Calculated properties

formula, case, theory, remark, result
amorphous SiO2 with 2.1 OSiMe3 and 2.1 OH per nm², "band of the antisymmetric Si-O stretch of O bonded to two Si (the highest in wavenumber of 3 such; one mode per cell), 1.5 nm² cell", rev-vdW-DF2, "not checked against measurements; one small patch, and a learned potential made the glass", "infrared intensity (per cell, field normal to the surface) 300 km/mol"
Si(100)-(2×1) with the dangling bond of each dimer atom saturated by H, "band of the Si-H stretch of SiH bonded to three Si (one mode per cell) at the reacting site after the step Si-H* + SiMe3Cl → Si-SiMe3* + HCl, 1.2 nm² cell", PBEsol, "not checked against measurements; the product may have lower forms; rough, from few k-points", "infrared intensity (per cell, summed over both in-plane directions) 23 km/mol"